First-principles data

[PBEsol] hexagonal SrBaNI in P-6m2: direction-averaged n(0) = 2.455
[r²SCAN] rhombohedral ordered Cd0.5Zn0.5S in R3m, under uniaxial strain of -2.4% in the [0001] direction: strain energy = 3.961 meV atom⁻¹, uniaxial stress σ (positive in tension) = -2.267 GPa